DFT results

When a 2-atom Mg cluster on monolayer WSe2 (lowest form found, unreacted with the surface) is calculated with PBEsol (remark: the same calculation in r2SCAN+rVV10 missed its lab check), the average adatom–adatom binding energy per atom of the cluster, isolated-adatom reference (positive = attractive) is 0.18 eV, the energy required to detach a single atom from the cluster onto the bare surface as an isolated adatom is 0.36 eV, the formation energy per atom with respect to bulk metal is 1.23 eV and the Eb/n relative to isolated gas-phase atoms (positive = bound) is 0.48 eV.
When the band of the rock of BH2 bonded to two Ge (one mode per cell) at the reacting site after the step BH3(g) + H* → BH2* + H2(g) (at a surface Ge atom next to Ge) on Si(001)-(2×1):H surface (lateral cell size 2.4 nm²) is calculated with PBEsol (remark: not checked against measurements; the product may have lower forms; rough, from few k-points), the in-plane infrared intensity Ix + Iy per cell is 490 km/mol.
When a N vacancy defect complexed with Ga-site Fe in gallium nitride (+3 charge state, S = 5/2, near-C3v symmetry) is calculated with DD-PBE0 on HSE06 geometries, the summed spin population Σρ(Fe) is 4.00 electrons, the summed spin population Σρ(Ga) is 0.12 electrons and the summed spin population Σρ(N) is 0.88 electrons.
We ran r2SCAN+rVV10 on the 10-cation-layer rutile (P42/mnm) TiO2(001) slab in vacuum (2×2 surface unit cell, area 84 Å², NH3 adsorbed on both sides, 2 on each) (remark: not checked against measurements; sensitive to the arrangement of H) and found that its absolute vacuum-level difference between the two surfaces is 0.00 eV and its change in ionization potential relative to the bare film (from the bulk VBM, averaged over both surfaces) is -0.60 eV.
We ran PBEsol on the open step edge parallel to [11-2] between (111) terraces of copper [Fm-3m] (unreconstructed, monatomic step, from vicinal (243), terrace width 7.6 Å) and found that its decrease in step formation energy per step period upon structural relaxation is 84 meV, its broken-bond count per step-edge repeat length (terrace contribution subtracted, neighbour cut-off 3.03 Å) is 4, its translational period parallel to the ledge is 4.37 Å and its step height is 2.06 Å.
When orthorhombic Pca2_1 Hf0.5Zr0.5O2 with Y and Ti on 6.25% and 3.12% of the cation sites and compensating V_O on 1.56% of the O sites (zero stress, single Zr15Hf14Y2TiO63 SQS, homogeneous polarization switching via Pbcm, O ions crossing the cation planes) is calculated with r2SCAN+rVV10 (remark: not checked against measurements), the ferroelectric switching barrier is 139.9 meV per formula unit, the energy of the switched state relative to the initial state, with the dopant sites unchanged is 7.6 meV per formula unit and the Psp (half the switching charge along c) is 67.6 μC cm⁻².
We ran rev-vdW-DF2 on TiBr4* → TiBr3* + Br* on the Al-terminated Al3Ti(110) surface (remark: this method missed its lab check; the program warned about an electronic state; no saddle was found on the path) and found that its energy of the highest point on the proposed path relative to the adsorbed reactant is 0.28 eV.
We ran PBE0-D3(BJ)/SMD//B3LYP-D4 on the aqueous-phase H2O2 oxidation of the Si(OH)3-SiH3 cluster model of Si at its Si-Si bond (multistep oxidation pathway, [etchant] = 1 M, without additional explicit water) (remark: this method missed its lab check; the change with temperature is unreliable) and found that its log10 of the reaction rate per bond in 1/s from the Eyring equation at 80 °C with 1 M etchant is -6.4.